DFT results

α-cristobalite SiO2(101) with 4.9 single silanols per nm², reaction O-H* + Si2Cl6 → O-SiCl3* + SiHCl3 (first ligand exchange; SiCl3 = trichlorosilyl), 1.63 nm² cell / transition-state theory on RPBE//r2SCAN+rVV10 (remark: r2SCAN+rVV10 missed its lab check on barriers; a higher saddle may lie on the way) / log10 of the reaction rate per free site (s⁻¹) from the gas phase at 1 Torr and 100 °C -28.6 / log10 of the reaction rate per free site (s⁻¹) from the gas phase at 1 Torr and 200 °C -22.6 / log10 of the reaction rate per free site (s⁻¹) from the gas phase at 1 Torr and 300 °C -18.8 / log10 of the reaction rate per free site (s⁻¹) from the gas phase at 1 Torr and 400 °C -16.0
clean Si(001)-(2×1) surface, ε_xx = ε_yy = −3.0%, reaction SiH4(g) → SiH3* + H* (dissociative adsorption) at the two atoms of one dimer (bare Si and bare Si), A = 2.22 nm² per surface cell / transition-state theory on HSE06-D3(BJ)//r2SCAN+rVV10 (remark: r2SCAN+rVV10 missed its lab check on barriers) / log10 of the reaction rate per free site in s⁻¹ from the gas at 1 Torr and 400 °C 3.8 / log10 of the reaction rate per free site in s⁻¹ from the gas at 1 Torr and 600 °C 3.7 / log10 of the reaction rate per free site in s⁻¹ from the gas at 1 Torr and 800 °C 3.6 / log10 of the reaction rate per free site in s⁻¹ from the gas at 1 Torr and 1000 °C 3.6 / log10[k(400 °C)/s⁻¹], starting from the adsorbed state 9.5 / log10[k(600 °C)/s⁻¹], starting from the adsorbed state 10.1
Si0.5Ge0.5(100)(2×1) with two Cl per dimer (one on each atom), etch step (*Ge)(*Si)GeCl2 + HCl(g) → (*Si)GeCl3 + *GeH (HCl breaking the Ge-Ge back bond; once the site has reacted with 1 Cl2), at the Ge that starts bonded to Cl at 2.18, Cl at 2.27, Si at 2.44 and Ge at 2.52 Å, whose 2.52 Å bond breaks, 1.22 nm² cell / transition-state theory on RPBE//r2SCAN+rVV10 (remark: r2SCAN+rVV10 missed its lab check on barriers; includes the strain of a crowded layer; one random arrangement of the alloy) / log10 of the reaction rate per free site in s⁻¹ from the gas phase at 1 Torr and 25 °C -27.1 / log10 of the reaction rate per free site in s⁻¹ from the gas phase at 1 Torr and 250 °C -13.9 / log10 of the reaction rate per free site in s⁻¹ from the gas phase at 1 Torr and 600 °C -6.8